[r2SCAN + one-dimensional multiphonon theory with HSE06 coupling] β-silicon nitride (P6_3/m, hexagonal), (Mg_Si + Si_N) complex, N site, CN = 3 (Si), d_avg = 1.73 Å, M = 1 μB (q = 0), 0 μB (q = -1), metastable at q = 0 (remark: it has rearranged away from the named sites; other routes probably dominate; such values missed their lab check badly, and real capture can be far faster): direct multiphonon-emission cross section for valence-band hole capture at 300 K, q = -1 = 2.3e-22 cm²
[r2SCAN + one-dimensional multiphonon theory with HSE06 coupling] 2H-aluminum nitride, (Ga_Al + Va_N) complex, N↑ − N↓ equivalent to 1 μB at q = +2 and 0 μB at q = +1 (remark: other routes probably dominate; such values missed their lab check badly, and real capture can be far faster): direct multiphonon-emission cross section for valence-band hole capture at 300 K, q = +1 = 3.5e-22 cm²
[DD-r2SCAN + one-dimensional multiphonon theory with HSE06 coupling] zinc-blende gallium phosphide (F-43m, cubic), Ta_Ga, N↑ − N↓ equivalent to 0 μB at q = +2 and 1 μB at q = +1 (remark: other routes probably dominate; such values missed their lab check badly, and real capture can be far faster): direct multiphonon-emission cross section for valence-band hole capture at 300 K, q = +1 = 4.9e-20 cm²
[HISS + one-dimensional multiphonon theory with HSE06 coupling] wurtzite GaN (P63mc), O on N's site next to a vacancy of N, net spin 1 μB at charge +1 and 0 μB at charge 0 (remark: such values missed their lab check badly, and real capture can be far faster): σn (direct multiphonon, 300 K, q = +1) = 1.7e-14 cm²
[HISS + one-dimensional multiphonon theory with HSE06 coupling] anatase titanium dioxide, Sc_Ti, N↑ − N↓ equivalent to 1 μB at q = 0 and 0 μB at q = -1 (remark: the same atoms are lower as another defect; the carrier changes its orbital on the way; the host also self-traps holes; from an extrapolated curve; near or past the s-wave limit, so it only shows fast capture; such values missed their lab check badly, and real capture can be far faster): direct multiphonon-emission cross section for valence-band hole capture at 300 K, q = -1 = 4.4e-14 cm²
[DD-r2SCAN + one-dimensional multiphonon theory with HSE06 coupling] monoclinic ZrO2 (P21/c), Tc on Zr's site, net spin 2 μB at charge +1 and 3 μB at charge 0 (remark: from an extrapolated curve; other routes probably dominate; such values missed their lab check badly, and real capture can be far faster): σn (direct multiphonon, 300 K, q = +1) = 1.7e-23 cm²
[DD-r2SCAN + one-dimensional multiphonon theory with HSE06 coupling] cubic indium phosphide (F-43m, cubic), P_i, N↑ − N↓ equivalent to 0 μB at q = +3 and 1 μB at q = +2 (remark: one charge is never the lowest (negative U); one vibration describes it poorly; such values missed their lab check badly, and real capture can be far faster): direct multiphonon-emission cross section for valence-band hole capture at 300 K, q = +2 = 4e-18 cm²
[r2SCAN + one-dimensional multiphonon theory with HSE06 coupling] cubic Sc2O3 (Ia-3), N on O's site, net spin 0 μB at charge +1 and 1 μB at charge 0 (remark: a lower electronic state was found; the carrier changes its orbital on the way; one vibration describes it poorly; such values missed their lab check badly, and real capture can be far faster): direct multiphonon-emission cross section for valence-band hole capture at 300 K, q = 0 = 1.1e-17 cm²
[DD-r2SCAN + one-dimensional multiphonon theory with HSE06 coupling] corundum (alumina), (C_O + Va_O) complex, net magnetization 1 μB (q = -1), 0 μB (q = -2), metastable geometry for q = -1 (remark: such values missed their lab check badly, and real capture can be far faster): σn (direct multiphonon, 300 K, q = -1) = 1.4e-24 cm²
[r2SCAN + one-dimensional multiphonon theory with HSE06 coupling] monoclinic HfO2 (P21/c), Sn on Hf's site next to Ta on Hf's site, net spin 0 μB at charge +1 and 1 μB at charge 0, in a metastable form at charge 0 (remark: one charge is never the lowest (negative U); from an extrapolated curve; near or past the s-wave limit, so it only shows fast capture; such values missed their lab check badly, and real capture can be far faster): σn (direct multiphonon, 300 K, q = +1) = 1.9e-13 cm²
[HSE06 + one-dimensional multiphonon theory] C (carbon) (Fd-3m, cubic), (Va_C + Va_C) complex, N↑ − N↓ equivalent to 0 μB at q = +2 and 1 μB at q = +1 (remark: such values missed their lab check badly, and real capture can be far faster): direct multiphonon-emission cross section for valence-band hole capture at 300 K, q = +1 = 2e-20 cm², direct multiphonon-emission cross section for valence-band hole capture at 150 K, q = +1 = 2.3e-21 cm², direct multiphonon-emission cross section for valence-band hole capture at 450 K, q = +1 = 5.8e-20 cm², nonradiative hole capture coefficient at 300 K, direct multiphonon emission, for a centre initially in charge state +1 = 3e-13 cm³/s, local Arrhenius activation energy of the cross-section for capturing a hole at charge +1, near 300 K = 0.07 eV
[r2SCAN + one-dimensional multiphonon theory with HSE06 coupling] B4 zinc oxide, Ru_Zn, N↑ − N↓ equivalent to 5 μB at q = +1 and 4 μB at q = 0 (remark: one charge would lose its carrier to a band; the carrier changes its orbital on the way; such values missed their lab check badly, and real capture can be far faster): direct multiphonon-emission cross section for valence-band hole capture at 300 K, q = 0 = 2.1e-18 cm²
[HISS + one-dimensional multiphonon theory with HSE06 coupling] tetragonal strontium titanate (I4/mcm, tetragonal), Re_Ti, N↑ − N↓ equivalent to 1 μB at q = +2 and 2 μB at q = +1 (remark: depends on the cell's size; may include a distortion of the host itself; from an extrapolated curve; such values missed their lab check badly, and real capture can be far faster): σn (direct multiphonon, 300 K, q = +2) = 5.2e-15 cm², direct multiphonon-emission cross section for valence-band hole capture at 300 K, q = +1 = 5.7e-21 cm²
[r2SCAN + one-dimensional multiphonon theory with HSE06 coupling] tetragonal rutile tin dioxide, Tc_Sn, N↑ − N↓ equivalent to 2 μB at q = +1 and 3 μB at q = 0 (remark: other routes probably dominate; such values missed their lab check badly, and real capture can be far faster): σn (direct multiphonon, 300 K, q = +1) = 2.2e-18 cm²
[HISS + one-dimensional multiphonon theory with HSE06 coupling] hexagonal lanthanum oxide, Sb_La, N↑ − N↓ equivalent to 0 μB at q = 0 and 1 μB at q = -1 (remark: one charge is never the lowest (negative U); from an extrapolated curve; such values missed their lab check badly, and real capture can be far faster): σn (direct multiphonon, 300 K, q = 0) = 1.7e-20 cm²
[DD-r2SCAN + one-dimensional multiphonon theory with HSE06 coupling] c-silicon, (Pt_Si + Sb_Si) complex, N↑ − N↓ equivalent to 0 μB at q = +1 and 1 μB at q = 0 (remark: from an extrapolated curve; other routes probably dominate; such values missed their lab check badly, and real capture can be far faster): σn (direct multiphonon, 300 K, q = +1) = 7.4e-21 cm², direct multiphonon-emission cross section for valence-band hole capture at 300 K, q = 0 = 6.8e-18 cm²
[DD-r2SCAN + one-dimensional multiphonon theory with HSE06 coupling] argutite (germanium dioxide), W_Ge, N↑ − N↓ equivalent to 0 μB at q = +2 and 1 μB at q = +1 (remark: other routes probably dominate; such values missed their lab check badly, and real capture can be far faster): σn (direct multiphonon, 300 K, q = +2) = 5.2e-23 cm²
[HSE06 + one-dimensional multiphonon theory] zinc-blende ZnSe, Au_Zn, N↑ − N↓ equivalent to 2 μB at q = +1 and 1 μB at q = 0 (remark: from an extrapolated curve; near or past the s-wave limit, so it only shows fast capture; such values missed their lab check badly, and real capture can be far faster): direct multiphonon-emission cross section for valence-band hole capture at 300 K, q = 0 = 2.5e-14 cm², direct multiphonon-emission cross section for valence-band hole capture at 150 K, q = 0 = 4.2e-14 cm², direct multiphonon-emission cross section for valence-band hole capture at 450 K, q = 0 = 1.8e-14 cm², nonradiative hole capture coefficient at 300 K, direct multiphonon emission, for a centre initially in charge state 0 = 3e-07 cm³/s, local Arrhenius activation energy of the cross-section for capturing a hole at charge 0, near 300 K = -0.02 eV
[r2SCAN + one-dimensional multiphonon theory with HSE06 coupling] zircon (ZrSiO4), Va_O, N↑ − N↓ equivalent to 1 μB at q = +1 and 0 μB at q = 0 (remark: one charge is never the lowest (negative U); other routes probably dominate; such values missed their lab check badly, and real capture can be far faster): σn (direct multiphonon, 300 K, q = +1) = 2.5e-19 cm², direct multiphonon-emission cross section for valence-band hole capture at 300 K, q = 0 = 7.7e-21 cm²
[DD-r2SCAN + one-dimensional multiphonon theory with HSE06 coupling] β-gallium oxide (C2/m, monoclinic), P_O, O site with 4 Ga ligands, mean bond length 2.01 Å, net spin moment 0 μB when the charge is +5 and 1 μB when it is +4 (remark: it has rearranged away from the named sites; the same atoms are lower as another defect; one charge is never the lowest (negative U); an unsure charge correction; the carrier changes its orbital on the way; from an extrapolated curve; near or past the s-wave limit, so it only shows fast capture; such values missed their lab check badly, and real capture can be far faster): σn (direct multiphonon, 300 K, q = +5) = 3.6e-13 cm²
[HSE06 + one-dimensional multiphonon theory] 4H-SiC (P63mc), P on C's site next to a vacancy of C, on the hexagonal site of C and the hexagonal site of C, net spin 1 μB at charge 0 and 0 μB at charge -1 (remark: one charge is never the lowest (negative U); the carrier changes its orbital on the way; such values missed their lab check badly, and real capture can be far faster): σn (direct multiphonon, 300 K, q = 0) = 2.1e-15 cm², σn (direct multiphonon, 150 K, q = 0) = 1.7e-15 cm², σn (direct multiphonon, 450 K, q = 0) = 2.4e-15 cm², nonradiative electron capture coefficient at 300 K, direct multiphonon emission, for a center initially in charge state 0 = 4e-08 cm³/s, activation energy of the electron capture cross-section near 300 K, charge state 0 = 0.01 eV
[DD-r2SCAN + one-dimensional multiphonon theory with HSE06 coupling] c-BN, Zn on B's site, net spin 1 μB at charge 0 and 0 μB at charge -1 (remark: from an extrapolated curve; such values missed their lab check badly, and real capture can be far faster): direct multiphonon-emission cross section for valence-band hole capture at 300 K, q = -1 = 4.3e-15 cm²
[HISS + one-dimensional multiphonon theory with HSE06 coupling] MgO (magnesium oxide) (Fm-3m, cubic), N_O, N↑ − N↓ equivalent to 2 μB at q = +1 and 1 μB at q = 0 (remark: from an extrapolated curve; such values missed their lab check badly, and real capture can be far faster): direct multiphonon-emission cross section for valence-band hole capture at 300 K, q = 0 = 7.9e-15 cm²
[r2SCAN + one-dimensional multiphonon theory with HSE06 coupling] HfZrO4 (HZO) (Pc, monoclinic), (C_O + H_i) complex, at an O site coordinated by 2 Hf and 2 Zr (mean distance 2.19 Å), magnetic moment 1 μB in charge state -2 and 0 μB in charge state -3, metastable configuration in charge state -2 (remark: one charge is never the lowest (negative U); the host also self-traps holes; from an extrapolated curve; other routes probably dominate; such values missed their lab check badly, and real capture can be far faster): direct multiphonon-emission cross section for valence-band hole capture at 300 K, q = -3 = 6.7e-20 cm²